DFT results

Within HSE, Na2CaNiF6 (P21/c) is found to have a maximum absolute local magnetic moment on Ni (atomic-sphere integration) of 1.76 μ_B.
maricite-type NaMnPO₄ was studied in HSE, where its maximum absolute local magnetic moment on Mn (atomic-sphere integration) equals 4.20 μ_B.
Within HSE, MgTi₂S₄ (C2) is found to have a maximum absolute local magnetic moment on Ti (atomic-sphere integration) of 0.84 μ_B.
LiMn4O8 (P212121) was studied in HSE, where its maximum absolute local magnetic moment on Mn (atomic-sphere integration) equals 3.36 μ_B.
FrMnBr₃ (P6₃/mmc) was studied in HSE, where its maximum absolute local magnetic moment on Mn (atomic-sphere integration) equals 4.55 μ_B.
Sr3PbNiO6 (R-3c) was studied in HSE, where its maximum absolute local magnetic moment on Ni (atomic-sphere integration) equals 1.68 μ_B.
KPdH₂Cl₈ (P1̄) was studied in HSE, where its maximum absolute local magnetic moment on Cl (atomic-sphere integration) equals 0.36 μ_B.
Within HSE, Ca₂RhTiO₆ (P2₁/c) is found to have a maximum absolute local magnetic moment on Rh (atomic-sphere integration) of 0.55 μ_B.
Within HSE, Sc₂PaMoO₈ (Cmmm) is found to have a maximum absolute local magnetic moment on Mo (atomic-sphere integration) of 0.50 μ_B.
La2AlVO6 (P21/c) was studied in HSE, where its maximum absolute local magnetic moment on V (atomic-sphere integration) equals 1.50 μ_B.
Fr₂RbPbF₆ (Fm3̄m) was studied in HSE, where its maximum absolute local magnetic moment on Pb (atomic-sphere integration) equals 0.19 μ_B and its maximum absolute local magnetic moment on F (atomic-sphere integration) equals 0.10 μ_B.
Ruddlesden–Popper Sr₄Cr₃O₁₀ was studied in HSE, where its maximum absolute local magnetic moment on Cr (atomic-sphere integration) equals 1.65 μ_B.
Within HSE, K₂TlMnI₆ (P1) is found to have a maximum absolute local magnetic moment on Mn (atomic-sphere integration) of 4.52 μ_B and a maximum absolute local magnetic moment on Tl (atomic-sphere integration) of 0.18 μ_B.
K₃DyOs₂O₉ (P3̄m1) was studied in HSE (remark: 4f moments left out), where its maximum absolute local magnetic moment on Os (atomic-sphere integration) equals 0.69 μ_B.
Within HSE, CuMn₃Fe₈O₁₆ (R3m) is found to have a maximum absolute local magnetic moment on Fe (atomic-sphere integration) of 4.04 μ_B, a maximum absolute local magnetic moment on Mn (atomic-sphere integration) of 3.96 μ_B, a maximum absolute local magnetic moment on Cu (atomic-sphere integration) of 0.75 μ_B and a maximum absolute local magnetic moment on O (atomic-sphere integration) of 0.29 μ_B.
CaMg₁₄VO₁₆ (P4/mmm) was studied in HSE, where its maximum absolute local magnetic moment on V (atomic-sphere integration) equals 2.22 μ_B.